Compound; Symmetry; Theory; Result
monoclinic Ba5I6S3Sr; Cm; HSE06+D3; "hole effective mass (harmonic mean over directions) 0.952 m_e; enthalpy of mixing ΔH_mix from the R-3m end members Sr2SI2 and Ba2SI2 3.444 meV per atom"
monoclinic AlMgSbTe; Cm; WC; theoretical electronic band gap 1.37 eV